tetragonal (P42/nmc) ZrO2:Ho with Ho at a cation-site fraction of 6.25% and compensating V_O at an O-site fraction of 1.56% (stress-free, one quasi-random Zr30Ho2O63 cell) was studied in PBEsol (remark: the same calculation in r2SCAN+rVV10 missed its lab check), where its relative energy with respect to the ferroelectric Pca2_1 phase equals -2.1 meV per formula unit.

Within r2SCAN, an O atom (bonded to 3 In; 3.87 Å from the defect) at interstitial H (charge -1; as H on metal; nearest metals In at 1.8 Å, Zn at 1.9 Å, Ga at 2.7 Å, Zn at 2.8 Å and In at 3.6 Å) in amorphous multicomponent oxide with In, Ga and Zn cations in a mole ratio of 2:1:2 (remark: such values missed their lab check; a learned potential made the glass; usually not the lowest form at this charge; includes a lasting rearrangement of the glass) is found to have a nuclear quadrupole coupling constant C_Q of ¹⁷O of 4.41 MHz and an asymmetry parameter η of the electric field gradient tensor of 0.56.

Y+V co-substituted HfO2 with the tetragonal P42/nmc structure (cation-site fractions: 9.38% Y, 9.38% V) (stress-free, one quasi-random Hf26Y3V3O64 cell) was studied in r2SCAN (remark: the same calculation in r2SCAN+rVV10 missed its lab check; the tetragonal cell is distorted, and is tetragonal only on average; the cell is held, and may deform if free), where its mean static relative permittivity at constant strain equals 38.0, its ε_min^S (static, smallest principal value) equals 23.6, its median principal value of the static relative permittivity tensor, constant strain equals 42.1 and its largest principal static relative permittivity ε^S equals 48.4.

Within RPBE//rev-vdW-DF2, the reaction Hf(NH3)CpCl3* → HfCpCl3* + NH3* on Hf/N-terminated HfN(100) (remark: this method puts whole depositions too far uphill; an adsorbate's ring lies on the surface, and has nearly left its metal) is found to have a ΔE_rxn (species adsorbed separately) of -0.22 eV.

Within HSE06, a substitutional lead impurity at the silicon site (Pb_Si) in zirconium(IV) silicate [I41/amd] (remark: spin-orbit coupling matters here, and is left out; the host's gap may be too narrow) is found to have a charge-state transition level (0/-2) referenced to the VBM of 4.13 eV and a charge-state transition level (0/-2) under the CBM of 2.33 eV.

Within RPBE on rescaled r2SCAN geometries, a free-standing 0.65 nm thick (0001) film of Os [P63/mmc] (3 atomic layers, with 7.7 H atoms/nm² adsorbed in an ordered layer on the top face, 300 K, current along [11-20]) (remark: not checked against measurements) is found to have a G_ball/W (ΔEF = -0.2 eV) of 8.76 G₀/nm, a G_ball/W (ΔEF = -0.1 eV) of 9.51 G₀/nm, a G_ball/W (ΔEF = +0.1 eV) of 10.5 G₀/nm and a G_ball/W (ΔEF = +0.2 eV) of 10.9 G₀/nm.

Within RPBE, a single Pt adatom at a close-packed step of Ta(110) is found to have a step attachment energy at the ascending step edge, relative to the terrace (negative if bound to the step) of -0.309 eV.

a single Al adatom on bare monoclinic ZrO2(-111) was studied in transition-state theory on HSE06//r2SCAN+rVV10 with r2SCAN+rVV10's prefactor (remark: the same calculation in r2SCAN+rVV10 missed its lab check on barriers), where its single-path hopping rate in the second most favorable direction at 25 °C equals 3.8e-06 s⁻¹, its single-path hopping rate in the second most favorable direction at 100 °C equals 0.020 s⁻¹, its single-path hopping rate in the second most favorable direction at 250 °C equals 350 s⁻¹ and its single-path hopping rate in the second most favorable direction at 400 °C equals 79000 s⁻¹.

Interstitial H (charge 0; as H on metal; nearest metals Zn at 1.6 Å, Zn at 2.1 Å, Zn at 2.8 Å, Zn at 3.2 Å and In at 3.3 Å) in amorphous multicomponent oxide with In, Ga and Zn cations in a mole ratio of 1:1:2 was studied in HSE06 (remark: not checked against measurements; a learned potential made the glass; the structure isn't a minimum in HSE06), where its −U/2 with U = E(q+1) + E(q−1) − 2E(q), positive if this form is never stable, counting only the hydride at -1 equals 2.16 eV.

O3(ads) on Ru(0001) at a preadsorbed dmpd coverage of 1.3 nm⁻² (1.59 nm² cell, dmpd: 2,4-dimethylpentadienyl) was studied in optB88-vdW//rev-vdW-DF2 (remark: the same calculation in rev-vdW-DF2 missed its lab check on clean surfaces; includes a transfer of charge that depends on the cell, and is probably overstated; an adsorbed state may be short-lived; only a state on top of the layer, and a chemisorbed one may have been missed; it may split as it lands), where its adsorption energy ΔE_ads (exothermic negative) equals -1.02 eV.

One impact of a neutral 75 eV Ar atom on Si(100)-(2×1):Br with one Br per dimer Si atom (incident along the normal, aimed at a point 0.1 Å from the highest atom, which is Br, on a line that passes 0.10 Å from Br 2.1 Å above the top and 0.70 Å from Si at the top, slab at 0 K, at the moment of the greatest force on the projectile) was studied in r2SCAN (remark: not checked against measurements; one trajectory, not a mean), where its potential energy referenced to the undisturbed surface and a distant projectile equals 52.17 eV.

Within HSE06 on r2SCAN geometries, an In atom (bonded to 5 O; 3.83 Å from the defect) at an O vacancy holding two H (charge 0; as one H on metal and a hydroxyl; the missing O was bonded to 3 In; nearest metals In at 2.0 Å, In at 2.2 Å, In at 2.3 Å, Zn at 3.0 Å and In at 3.2 Å) in InGaZnO4 in the amorphous state (remark: such values missed their lab check, which had only other elements; a learned potential made the glass; includes a lasting rearrangement of the glass) is found to have a ¹¹⁵In C_Q of 357 MHz.

Within r2SCAN+rVV10, a single Ag adatom at an A step (with a square microfacet) of Ir(111) (remark: this method missed its lab check on metal adatoms) is found to have an E_ads(step foot) relative to the gas-phase atom (negative = exothermic) of -3.751 eV.

Within r2SCAN+rVV10//rev-vdW-DF2, the reaction Rh(EtCp)(chd)(g) + 69/4 O2(g) → Rh(s) + 13 CO2(g) + 17/2 H2O(g) (chd: 1,3-cyclohexadiene) (remark: this method missed its lab check, putting depositions too far uphill) is found to have a reaction energy (electronic) of -70.88 eV, a ΔG_rxn (200 °C, each gas at 1 bar) of -72.42 eV, a ΔG_rxn (300 °C, each gas at 1 bar) of -72.83 eV and a ΔG_rxn (400 °C, each gas at 1 bar) of -73.25 eV.

Within r2SCAN, AlAs (F-43m) with C on 6.25% of the As sites (1.4×10²¹ cm⁻³) (periodic array of neutral dopants, at the undoped r2SCAN lattice) (remark: the same calculation in HSE06 missed its lab check) is found to have a SOC-induced change in optical effective mass (undoped host, rigid bands, same hole concentration) of 22 %.

Within r2SCAN, an In atom (bonded to 6 O; 2.62 Å from the defect) at an O vacancy holding two H (charge +2; as one H on metal and a hydroxyl; the missing O was bonded to 1 In and 3 Zn; nearest metals Zn at 1.7 Å, In at 1.9 Å, Zn at 2.2 Å, Zn at 2.7 Å and In at 3.3 Å) in amorphous In-Zn oxide (In:Zn = 1:2) (remark: such values missed their lab check, which had only other elements; a learned potential made the glass) is found to have a ¹¹⁵In C_Q of -116 MHz and an asymmetry parameter η of the electric field gradient tensor of 0.61.

Within PBEsol on HSE06 geometries, a substitutional cadmium impurity at the tin site (Cd_Sn) in rutile tin(IV) oxide [P42/mnm] (charge -1, spin 1/2, about C2h symmetry, nucleus: O with 2 Sn at 2.04 Å and 1 Cd at 2.15 Å, with the most spin, mean of 2 alike) is found to have an isotropic part of the ¹⁷O hyperfine tensor of -30.6 MHz, a ¹⁷O anisotropic HFCC A_aniso (A∥ = A_iso + 2A_aniso) of -34.8 MHz, an electric quadrupole interaction constant eQV_zz/h of O-17 of 7.95 MHz and a Voronoi atomic spin population ρ of 0.225 electrons.

Within r2SCAN with semicore states, an O atom (bonded to 4 In at 2.02 to 2.25 Å) in amorphous In-Zn-O with In:Zn = 2:1 (defect-free, quenched sample 8) (remark: such values missed their lab check; a learned potential made the glass) is found to have a nuclear quadrupole coupling constant C_Q of ¹⁷O of -1.15 MHz.

Within PBEsol on r2SCAN geometries, amorphous Ti47N33O20 with one added Bi atom (relaxed from the largest voids, mean over sites) (remark: not checked against measurements; a learned potential made the glass) is found to have a dissolution energy relative to bulk Bi of 1.66 eV.

S on O's site in beta-Ga2O3 [C2/m] (charge +1, spin 1/2, on the O site with 3 Ga at a mean 1.91 Å, about C1 symmetry, nucleus: S with 3 Ga at 2.22 to 2.46 Å and 1 O at 2.54 Å, part of the defect and with the most spin) was studied in HSE06 (remark: this charge is never the stable one; the isotropic part lacks core polarization), where its smallest-magnitude principal value of the ³³S hyperfine tensor equals 7.98 MHz, its sulfur-33 hyperfine interaction principal value of second-largest magnitude equals 9.38 MHz and its largest-magnitude principal value of the ³³S hyperfine tensor equals 185 MHz.

solid Fe(C5H4SiMe3)2 (C5H4SiMe3 has SMILES C[Si](C)(C)c1cc[cH-]c1) (molecular crystal, space group P21/c, 2 formula units per primitive cell) was studied in PBE0-D4//rev-vdW-DF2 (remark: the same calculation in rev-vdW-DF2 missed its lab check on differences between like compounds; melting and decomposition are ignored; this method overstates metal-organics' vapor pressures, on average over tenfold), where its log₁₀(P_sat/Pa) at 25 °C equals 1.0, its log₁₀(P_sat/Pa) at 50 °C equals 2.3, its log₁₀(P_sat/Pa) at 100 °C equals 4.4, its log₁₀(P_sat/Pa) at 150 °C equals 6.0 and its temperature at which the vapour pressure of the solid reaches 1 Torr equals 319 K.

Within PBEsol (partly with r2SCAN force constants) + T-matrix and Boltzmann transport, a substitutional strontium impurity at the zinc site (Sr_Zn) in wurtzite zinc monoxide (neutral, 1e20 defects/cm³) (remark: the same calculation in r2SCAN missed its lab check) is found to have a mean rate of pure mass-difference scattering of phonons by defects at 1.5 THz of 0.14 ns⁻¹, a mean rate of pure mass-difference scattering of phonons by defects at 2 THz of 0.65 ns⁻¹, a mean rate of pure mass-difference scattering of phonons by defects at 3 THz of 6.5 ns⁻¹ and a mean rate of pure mass-difference scattering of phonons by defects at 4 THz of 5.4 ns⁻¹.

Within binary-encounter-Bethe (BEB) theory on G0W0 levels//ωB97X-D3(BJ), gaseous BiF4 (name: bismuth tetrafluoride) (remark: not checked against measurements) is found to have a Maxwellian EII rate coefficient at kT_e = 2 eV of 3.3e-17 m³/s, a Maxwellian EII rate coefficient at kT_e = 3 eV of 4.9e-16 m³/s, a Maxwellian EII rate coefficient at kT_e = 5 eV of 5.2e-15 m³/s and a Maxwellian EII rate coefficient at kT_e = 10 eV of 3.8e-14 m³/s.

An O atom (bonded to 3 Al at 1.79 to 1.99 Å; 2.6 Å from the defect's centre; 1.6 Å into the amorphous Al2O3 from the interface at the N face (000-1) of GaN) at interstitial H (charge -1; 3.2 Å into the amorphous Al2O3 from the interface at the N face (000-1) of GaN) in a stack of Al2O3 layer on the (0001) surface of GaN was studied in r2SCAN ΔSCF on HSE06 geometries (remark: atoms' shifts narrowly missed their lab check; one small model of the interface; the glass has partly ordered; includes a wider rearrangement of the stack), where its O 1s chemical shift from the average binding energy in the bulk-like region of the amorphous Al2O3 in the absence of the defect equals -0.89 eV.